First-principles data

Q: What does r²SCAN+SOC give for CaZrGeO5 (C2/c) (+1.6% biaxial strain in the (001) plane, other dimensions held)?
A: The energy relative to the unstrained cell is 5.656 meV/atom and the mean in-plane stress, positive in tension is 4.064 GPa.

Q: What does DFT (LDA) give for ordered LiCl0.5I0.5 (I-42d) ((001)-plane biaxial strain: +3%, cell clamped out of plane)?
A: The energy relative to the unstrained cell is 5.811 meV/atom and the mean in-plane stress, positive in tension is 1.172 GPa.

Q: What does WC give for AlBAs2 (P-4m2) (-2% biaxial strain parallel to (100))?
A: The energy relative to the unstrained cell is 10.60 meV/atom and the mean in-plane stress, positive in tension is -4.673 GPa.

Q: What does BEEF-vdW give for LiIrTe2 (lithium iridium telluride) (P-3m1) (sheared by +4.5% between the [11-20] and [1-100] axes)?
A: The energy relative to the unstrained cell is 6.707 meV/atom and the shear stress is 2.138 GPa.

Task: estimate the DFT (PBEsol) result for wurtzite ZnO (P63mc) (+2.4% biaxial strain in the (10-10) plane, other dimensions held).
Answer: energy relative to the unstrained cell 12.87 meV/atom and mean in-plane stress, positive in tension 6.967 GPa

Q: What does PET-OMat-S (machine-learned potential) give for α-tin(II) sulfide (Pnma) (+1% uniaxial deformation along [001])?
A: The energy relative to the unstrained cell is 0.028 meV/atom and the uniaxial stress, positive in tension is 0.058 GPa.

Q: What does DFT (PBEsol) give for monoclinic hafnia (P21/c) (sheared by +1.12% between the [001] and [010] axes)?
A: The energy relative to the unstrained cell is 0.441 meV/atom and the shear stress is 1.103 GPa.

Q: What does PET-OMAD-S (machine-learned potential) give for InCdPS (R3m) (+1.2% uniaxial deformation along [0001])?
A: The energy relative to the unstrained cell is 0.984 meV/atom and the uniaxial stress, positive in tension is 1.049 GPa.

Q: What does HISS give for diiron silicide (P-3m1) (-0.5% biaxial strain parallel to (0001)) (remark: doubtful)?
A: The energy relative to the unstrained cell is 0.630 meV/atom and the mean in-plane stress, positive in tension is -1.672 GPa.

Task: estimate the DFT (r2SCAN) result for Mg2SnGeN4 (Pmn21) (-0.5% uniaxial strain along [100]).
Answer: energy relative to the unstrained cell 0.250 meV/atom and uniaxial stress, positive in tension -1.261 GPa

Q: What does PET-OMat-S (machine-learned potential) give for ordered Sn0.5Ge0.25Si0.25 (C2) (-1.2% uniaxial deformation along [100])?
A: The energy relative to the unstrained cell is 1.072 meV/atom and the uniaxial stress, positive in tension is -1.012 GPa.

Q: What does DFT (r2SCAN) give for strontium hafnate (Cmcm) (+3% biaxial strain parallel to (001))?
A: The energy relative to the unstrained cell is 21.89 meV/atom and the mean in-plane stress, positive in tension is 8.280 GPa.

Task: estimate the r²SCAN+D4 result for alpha-lithia (+4.5% uniaxial deformation along [001]).
Answer: energy relative to the unstrained cell 10.52 meV/atom and uniaxial stress, positive in tension 9.382 GPa

Q: What does GFN1-xTB (tight binding) give for AlIn2P2As (P3m1) ((0001)-plane biaxial strain: +1%, cell clamped out of plane)?
A: The energy relative to the unstrained cell is 2.290 meV/atom and the mean in-plane stress, positive in tension is 1.461 GPa.

Q: What does DFT (PBEsol) give for Sr4Sb2O (I4mm) (+1% uniaxial deformation along [001])?
A: The energy relative to the unstrained cell is 0.419 meV/atom and the uniaxial stress, positive in tension is 0.456 GPa.

Task: estimate the DFT (r2SCAN) result for ScGaAlN3 (P3m1) (+1.5% biaxial strain in the (0001) plane, other dimensions held).
Answer: energy relative to the unstrained cell 7.971 meV/atom and mean in-plane stress, positive in tension 8.740 GPa